Calculated properties

With r2SCAN, we obtain for a ZrMn<sub>6</sub>Sn<sub>6</sub>(0001) slab [No. 191] (half a layer of Sn termination above Sn) an average surface stress (f<sub>xx</sub> + f<sub>yy</sub>)/2 (positive in tension) of 1.1 N/m.
Calculations on a randomly substituted solid solution of Ga<sub>0.756</sub>In<sub>0.244</sub>Sb [No. 216] with r2SCAN+rVV10 yield a ⟨d<sub>NN</sub>(Ga–Sb)⟩ of 2.66 angstrom and a ⟨d<sub>NN</sub>(In–Sb)⟩ of 2.79 angstrom.
With r2SCAN+rVV10, we obtain for a Ba<sub>2</sub>LaInSe<sub>4</sub>(001) slab [No. 10] (half a layer of BaIn termination above 2 Se, from the bulk band edges) a VBM depth below vacuum of 2.59 eV.
Calculations on a vacancy of W next to interstitial H in 2H-WS2 [P63/mmc] with r2SCAN yield a pairing energy ((v<sub>W</sub>-H<sub>i</sub>) (q = 0) from v<sub>W</sub> (q = -1) + H<sub>i</sub> (q = +1), > 0 is attractive) of 1.63 eV, a pairing energy ((v<sub>W</sub>-H<sub>i</sub>) (q = -1) from v<sub>W</sub> (q = -2) + H<sub>i</sub> (q = +1), > 0 is attractive) of 2.09 eV and a pairing energy ((v<sub>W</sub>-H<sub>i</sub>) (q = -2) from v<sub>W</sub> (q = -2) + H<sub>i</sub> (q = 0), > 0 is attractive) of 2.22 eV.